Calculated properties

freestanding (101)-oriented tetragonal ZrO2 (P42/nmc) thin film with a thickness of 5 cation layers, Miller indices based on a 3.6 × 3.6 × 5.2 Å unit cell, replacement of 3 O with 2 N, 1 such per 45 Å² cell on each surface
functional: r2SCAN+rVV10
remark: not checked against measurements; it may have no barrier to the lower form; only metastable
in-plane surface stress τ in the direction of the 7.19 Å cell vector (positive in tension): 5.25 N/m
τ⊥ (surface stress normal to the 7.19 Å cell edge, tension positive): 2.95 N/m
shear surface stress abs(f12) (axis 1 along the 7.19 Å lattice vector): 0.52 N/m